Calculated properties

Within harmonic transition-state theory on r2SCAN+rVV10//rev-vdW-DF2, the dissociation of adsorbed SiHI2 into adsorbed SiI2 and H on Mo/Si-terminated tetragonal MoSi2(110) (remark: the same calculation in rev-vdW-DF2 missed its lab check on barriers) is found to have a log10 k_fwd (s⁻¹) at 200 °C of 4.3, a log10 k_fwd (s⁻¹) at 300 °C of 5.9, a log10 k_fwd (s⁻¹) at 400 °C of 7.0 and a log10 of the backward rate constant in site⁻¹ s⁻¹ at 300 °C and unit coverages of 8.0. The reaction Sn-O + HF → Sn-F + H-O of one molecule with one Sn-O bond in ZnSnO3 in the amorphous state (one bond selected for low product energy, r = 2.03 Å, CN(attacked Sn) = 5 O, CN(leaving O) = 3 Sn, angles to the bond at the leaving atom 114° and 144°) was studied in r2SCAN+rVV10 (remark: this method missed its lab check on reaction energies; a learned potential made the glass; other bonds change too; the search is unsure in glasses with a metal; the molecule splits at another bond first; the attacked bond doesn't fully break), where its reaction energy relative to the gas-phase molecule and the pristine glass (negative = exothermic) equals -1.05 eV. The recoil ejection of Nb from the surface of bare Nb(100) surface (Nb given momentum along the outward surface normal, 9 Nb-Nb bonds to the rest of the surface, no atom above it, 0.87 nm² cell, 0 K) was studied in PBEsol on r2SCAN geometries (remark: the same calculation in r2SCAN missed its lab check on differences between elements' cohesive energies), where its energy cost of removing a neutral niobium atom with all atomic positions fixed equals 8.36 eV. The ligand transfer F* + TiCl4 → Cl* + TiFCl3, which hands Cl to a top Al atom (originally bonded to 6 F; already with 2 Cl in place of as many F) on six-coordinate site of α-AlF3(01-12) (1.92 nm^2 surface supercell) was studied in rev-vdW-DF2//r2SCAN+rVV10 (remark: not checked against measurements; the ligand ends on another atom), where its reaction energy at infinite separation of both reactants and products equals 0.15 eV. Within B3LYP-D4/C-PCM, the second transition structure in the aqueous cleavage of the silicon-silicon bond of Si(SiH3)F2-SiH3 (a cluster model of silicon) by HF2⁻ (6 further explicit waters, etchant at 1 mol/L, associative path; at this point: Si-F forms and H transfer) is found to have a Si-Si bond distance (bond to the leaving group) of 2.370 angstrom, an abs(ν_imag) of 119 1/cm, a Si-F distance (forming bond) of 2.327 angstrom and an attack angle relative to the bond to the leaving group of 76 °. Within CCSD(T)//ωB97X-D3(BJ), the gas-phase proton-transfer reaction MoO2(CH3O)Br + CH3OH → MoO2(CH3O)2 + HBr (remark: the same calculation in ωB97M-V missed its lab check on activation energies; the saddle lies below the separated products; its basis overbinds saddles with such heavy atoms, so the barrier is probably too low) is found to have a Δ‡H at 298 K (singlet PES, referenced to separated reactants) of 24.2 kJ/mol. The recoil ejection of ZrF from the surface of fluorinated monoclinic ZrO2(001), with 7.5 bridging F per nm² (kick along the outward normal to the group ZrF as a whole with ligands that it shared with its neighbours, which has 4 Zr-O, 1 Zr-F and 1 F-Zr bonds to the surface and whose Zr lies 1.14 Å below the highest atom, 1.07 nm² cell at 0 K, one trajectory after a recoil of 12.28 eV, the departing fragment being the kicked atoms with any ligands that hung on them, less any that have broken away) was studied in r2SCAN molecular dynamics (remark: may be off, as the trajectory didn't conserve energy well), where its decelerating force on the departing fragment at 13.1 fs equals 5.80 eV/Å, its decelerating force on the departing fragment at 24.33 fs equals 4.57 eV/Å, its decelerating force on the departing fragment at 39.8 fs equals 3.84 eV/Å, its decelerating force on the departing fragment at 56.89 fs equals 3.50 eV/Å, its decelerating force on the departing fragment at 79.88 fs equals 3.15 eV/Å and its decelerating force on the departing fragment at 111.5 fs equals 2.55 eV/Å. Within BEEF-vdW on rev-vdW-DF2 geometries, an ordered monolayer of the carboxylic acid C8H8O2 (R-COOH → RCOO* + H*, R = benzyl, H* on a surface anion) on pristine (101) face of TiO2 in the anatase structure (molecular coverage 5.17 nm⁻², 2 per periodic cell) (remark: this kind of calculation missed its lab check; such changes were mostly too negative) is found to have a ΔΦ (vacuum level shift, no band bending) of -0.71 eV. Within r2SCAN with a full core hole, an O atom (neighbours Zn at 1.87 Å (which has 3 O), Zn at 2.02 Å (4 O), Zn at 2.08 Å (4 O), In at 2.26 Å (5 O); 1.49 Å from the defect) at an O vacancy (charge +2; the missing O was bonded to 1 In and 3 Zn; nearest metals Zn at 2.1 Å, Zn at 2.1 Å, In at 2.5 Å, Zn at 2.8 Å and In at 3.3 Å) in amorphous In-Zn oxide (In:Zn = 1:3) (1 eV broadening, energy scale calibrated to ZnO's measured peak) (remark: not checked against measurements; a learned potential made the glass) is found to have an oxygen K-edge photoabsorption cross section at peak 1 of 4 of 1.38 Mb, a maximum cross-section σ_max of O K-edge absorption peak 2 of 4 of 0.73 Mb, an O K-edge XAS peak height (absolute cross section, 3rd of 4 peaks) of 0.46 Mb and an absolute height of the 4th of 4 oxygen K-edge XAS peaks of 0.49 Mb. Within ωB97X-D3(BJ), the gas-phase proton-transfer reaction Ta(CH3)3Cl2 + PH3 → Ta(CH3)3(PH2)Cl + HCl is found to have a bond length r(Ta–Cl) (reactant 1, reacting bond) of 2.33 angstrom, a Mayer bond order of the reacting Ta-Cl bond in the first reactant of 1.11, a Hirshfeld stockholder charge of the first reactant's tantalum atom of 0.68 e, a r(H-P) for the reacting bond of reactant 2 of 1.42 angstrom and a H-P Mayer BO (reacting bond, reactant 2) of 0.98. A C atom (in C4H11OSi; bonded to 3 H and Si; one of 2 alike) of the adsorbed product of the step O-H* + SiMe3(OEt) → O-SiMe2(OEt)* + CH4 on amorphous SiO2 surface at a coverage of 4.1 OH per nm² (surface concentration Γ = 0.69 nm⁻²) was studied in PBEsol ΔSCF on r2SCAN+rVV10 geometries (remark: not checked against measurements; one small patch, and a learned potential made the glass; the surface is metastable, as it has a lower form; the product may have lower forms), where its core-level C 1s binding-energy shift (relative to C bonded to 3 H and Si in gaseous SiMe3(OEt)) equals 0.05 eV. The ligand transfer F* + CH3COCl → Cl* + CH3COF, which hands Cl to a top Li atom (originally bonded to 5 F) on LiF(100) (1.18 nm^2 surface supercell) was studied in r2SCAN+rVV10, where its ΔZPE_ads (before reaction) equals 0.02 eV and its difference in zero-point vibrational energy between the separated products and the separated reactants equals 0.02 eV. Within RPBE on r2SCAN geometries, a Co_{Au} center in Au (Fm-3m, cubic) (remark: not checked against measurements) is found to have a heat of solution of Co from bulk cobalt of 0.74 eV. SiH3SiH2SiH2/CoSi(100) (Co/Si termination, acac precoverage 2.6 × 10¹⁴ cm⁻²) (1.56 nm² cell, acac: acetylacetonate) was studied in RPBE//rev-vdW-DF2 (remark: the same calculation in rev-vdW-DF2 missed its lab check on clean surfaces), where its formation energy (reference species: SiH4(g), H2(g)) equals 0.33 eV. Within r2SCAN+rVV10//rev-vdW-DF2, CCCHCCF2 adsorbed on the Al/Cu-terminated (101) surface of θ-CuAl2 (remark: the same calculation in rev-vdW-DF2 missed its lab check) is found to have an E_f [CH4(g)/HF(g)/H2(g) reference] of 9.40 eV. Within LAK on r2SCAN geometries, a Ga atom (bonded to 4 O; 3.71 Å from the defect) at interstitial H (charge -1; as H on metal; nearest metals Ga at 1.7 Å, Zn at 1.8 Å, Ga at 2.8 Å, Ga at 3.0 Å and Ga at 3.1 Å) in amorphous 1:4:1 indium-gallium-zinc oxide (remark: such values missed their lab check; a learned potential made the glass; usually not the lowest form at this charge) is found to have a ⁷¹Ga QCC (C_Q) of 12.8 MHz. Within HSE06, an Os_{Hf} center in monoclinic HfO2 (P2_1/c, monoclinic) (charge +3, spin 1/2, about C1 symmetry, nucleus: O with 1 Os at 1.84 Å and 2 Hf at 2.31 Å, 1.84 Å from the atom with the most spin) is found to have a principal component of A(¹⁷O) with the smallest absolute value of 9.90 MHz, a ¹⁷O HFC principal value Aii (second largest in magnitude) of 10.9 MHz, a largest-magnitude principal value of the ¹⁷O hyperfine tensor of -46.8 MHz and a core correction A1c to the ¹⁷O Fermi-contact hyperfine coupling of 14.3 MHz. Within ωB97M-V//r2SCAN+rVV10, the reaction Hf* + F* + CF3COOH(g) → Hf(CF3COO)* + HF(g) at a top Hf atom (originally bonded to 6 F; already out on the surface, 6.3 Å from its lattice site) on fluorinated (-111)-oriented slab of monoclinic HfO2 with 18.3 × 10¹⁴ fluorine atoms per cm² (1.31 nm² supercell with the surface rebuilt) (remark: not checked against measurements; the surface has many rebuilt forms, and lower ones may exist; the surface is metastable, as it has a lower form) is found to have a ΔE_uptake of the ligand of -0.41 eV. Within PBEsol on HSE06 geometries, a Be_{C} center in 4H-SiC (P6_3mc, hexagonal) (4H polytype, charge +3, spin 1/2, on the quasi-cubic site of C, about C1 symmetry, nucleus: Si with 4 C at 1.87 to 1.89 Å, 3.07 Å from the atom with the most spin) is found to have a spin density integrated over the atom's Voronoi cell of 0.008 electrons. Within rev-vdW-DF2//r2SCAN+rVV10, the etch step (*Ge)GeH(OH)2 + HF(g) + H2O(g) → *GeH + GeHF(OH)2(g) + H2O(g) (HF breaking the last Ge-Ge back bond, with H2O as the proton's relay) on H-covered Ge(111) with one adatom bound to each topmost Ge (supercell cross-section 1.25 nm²) (remark: r2SCAN+rVV10 missed its lab check on barriers) is found to have an E(TS) − E(adsorbed reactants) of 1.61 eV, a transition-state energy relative to the separated reactants of 0.49 eV, a backward barrier from the surface-bound products of 1.00 eV and a largest forward energy span between any two states of the reaction profile, including desorption of 1.61 eV. The band of the rock of GeH3 bonded to Ge (mixed with the motion of the slab's own bonds; one mode per cell) at the reacting site after the step Ge2H6(g) → Ge2H5* + H* (at two bonded surface atoms (bare Si and bare Si)) on otherwise H-terminated Si(110) (supercell cross-section 1.3 nm²) was studied in rev-vdW-DF2 (remark: the product may have lower forms), where its ω_harm equals 437 1/cm. Within RPBE on rescaled r2SCAN geometries, the bound O–vacancy pair, with the vacancy on the B site, in HfB2 (P6/mmm, hexagonal) (oxygen uptake from gaseous O2 at a site bordered by 1 B, counting the cost of creating the vacancy by moving one B to its elemental phase) (remark: not checked against measurements) is found to have a solution energy without ZPE correction of 2.15 eV and a zero-point-corrected dissolution energy (zero-point term from r²SCAN) of 2.19 eV. Within r2SCAN+rVV10, a metal-ferroelectric-metal stack of (001)-oriented Pca2_1 Hf0.5Zr0.5O2 and Cu(001) electrodes at zero bias (ferroelectric: ordered alloy, 8 cation layers, single domain, electrodes: FCC Cu strained to the ferroelectric, interfaces: abrupt, polarization reference: cubic fluorite) (remark: this method missed its lab check; includes any change in the interface's bonding) is found to have an n-type SBH difference between polarization states (away from minus toward the electrode) of -0.36 eV and an effective screening length of the metal–ferroelectric interface of -0.027 angstrom. Within HSE06 on r2SCAN+rVV10 geometries, ferroelectric orthorhombic (Pca2_1) Hf0.75Zr0.25O2 with 6.25% uncompensated oxygen vacancies (per O site) (0 GPa, one Hf24Zr8O60 quasirandom supercell, spatially uniform +P to −P switching, cross-plane oxygen motion through Pbcm) is found to have a calculated energy gap (at the transition state) of 2.00 eV. An O atom (bonded to 3 Ga; 3.70 Å from the defect) at an O vacancy with one H 3.9 Å away (charge +1; as H on metal; the missing O was bonded to 3 Ga; the metals nearest to the vacant site are Ga at 1.8 Å, Ga at 2.1 Å, Ga at 2.4 Å, Ga at 2.9 Å and Ga at 3.2 Å) in amorphous Ga-Zn oxide (Ga:Zn = 5:1) was studied in r2SCAN (remark: not checked against measurements; a learned potential made the glass; without the cell's charged background, about 0.2 eV higher per unit of positive charge; with the core hole its sign may differ), where its initial-state O 1s binding energy relative to the average for oxygen in the defect-free film equals 1.19 eV and its initial-state ΔBE(O 1s) vs. the same atom without the defect equals 0.81 eV. Within G0W0@ωB97X-D3(BJ)//ωB97X-D3(BJ), gaseous Mo(EtCp)2 (name: bis(ethylcyclopentadienyl)molybdenum) (remark: not checked against measurements) is found to have a binding energy of occupied level 7, counted from the highest, with levels of like energy grouped of 9.2 eV, a binding energy of occupied level 8, counted from the highest, with levels of like energy grouped of 9.4 eV, a binding energy of occupied level 9, counted from the highest, with levels of like energy grouped of 9.6 eV, a binding energy of occupied level 10, counted from the highest, with levels of like energy grouped of 12.0 eV, a binding energy of occupied level 11, counted from the highest, with levels of like energy grouped of 12.3 eV and a binding energy of occupied level 12, counted from the highest, with levels of like energy grouped of 12.5 eV. Within r2SCAN+rVV10, the reaction Zn* + F* + CH3COOH(g) → Zn(CH3COO)* + HF(g) at a top Zn atom (originally bonded to 5 F) on ZnF2(110) (1.65 nm^2 surface supercell) (remark: not checked against measurements) is found to have a ΔE_uptake of the ligand of -0.71 eV. Within r2SCAN+rVV10, the reaction Al-O + HCl → Al-Cl + H-O of one molecule with one Al-O bond in LaAlO3 in the amorphous state (at one 1.74 Å bond picked for a low transition state and for a low product, with the attacked Al bonded to 4 O, and the leaving O to 2 Al and 1 La at angles of 121° and 143° to the bond, in the product) (remark: a learned potential made the glass; other bonds change too; the molecule splits at another bond first; the attacked bond doesn't fully break) is found to have a Bader charge on the attacked Al atom of 2.48 e, a leaving O Bader charge of -1.57 e, a Bader effective charge of the Cl atom originating from the molecule of -0.78 e and a net atomic charge of the transferred H from Bader analysis of 0.65 e. Within RPBE on rescaled rev-vdW-DF2 geometries, subsurface interstitial F under the Al-terminated NiAl(100) surface (the most weakly bound atom of an adsorbed layer of 4.5 F atoms/nm² (3 per cell), with the others left on the surface, most stable site up to 2.15 Å deep) (remark: the same calculation in rev-vdW-DF2 missed its lab check on pure metals; metastable, as a structure with another adatom moved lies lower; reference state: metastable, as a structure with another adatom moved lies lower) is found to have an energy relative to adsorbed F of 3.86 eV. The etch step PF3(g) → F (on 1 Si) + PF2 (on 1 N and 1 Si) (PF3 breaking its P-F bond) on bare β-Si3N4(0001) (1.50 nm² cell) was studied in r2SCAN+rVV10 (remark: not checked against measurements; a barrierless path may exist; the path starts from an adduct; the saddle covers only a later part of the step; the saddle covers only part of the step; the surface is metastable, as it has a lower form), where its reverse barrier equals 3.07 eV. a single magnesium adatom at the B-type step edge, with its triangular microfacet, on platinum (111) was studied in transition-state theory on PBEsol (remark: the same calculation in r2SCAN+rVV10 missed its lab check on barriers), where its hop-over (roll-over) step-descent rate per path at 25 °C equals 36000 s⁻¹, its hop-over (roll-over) step-descent rate per path at 100 °C equals 1.4e+06 s⁻¹, its hop-over (roll-over) step-descent rate per path at 250 °C equals 9.6e+07 s⁻¹ and its hop-over (roll-over) step-descent rate per path at 400 °C equals 9.8e+08 s⁻¹. Within r2SCAN with HSE06 band edges, an Y_{Ti} center in tetragonal BaTiO3 (optimal growth conditions for doping, Y at -8.18 eV and Ti at -8.88 eV on a chemical-potential scale where the pure elements are 0) (remark: the perfect host is probably unstable at 0 K; not checked against measurements) is found to have an E_f(q = +1, EF = E_VBM) of 1.36 eV.